DFT results

compound & symmetry & functional & result \\
\hline
monoclinic MnMgP$_2$O$_7$ & P2$_1$/c, monoclinic & r2SCAN+U & mean atoms-in-molecules (AIM) charge on Mg 1.78 e; mean atoms-in-molecules (AIM) charge on Mn 1.62 e; mean atoms-in-molecules (AIM) charge on P 3.90 e; mean atoms-in-molecules (AIM) charge on O -1.60 e \\
CsRbGa3 & I4/mmm & DFT-r2SCAN & ab-plane hole mass 0.41 m₀; c-axis hole mass m$_h$,c 8.8 m₀ \\
Sc2Zn15In2 & R-3m & DFT-r2SCAN & imaginary dielectric function ε$_2$ (interband only) at 3 eV 24; imaginary dielectric function ε$_2$ (interband only) at 5 eV 4.0 \\
tetragonal Sn$_3$Rh$_4$Sr$_2$Ge & P$\bar{4}$m2, tetragonal & DFT-r2SCAN & R at λ = 450 nm 48 %; R at λ = 550 nm 54 %; R at λ = 633 nm 58 %; R at λ = 650 nm 60 % \\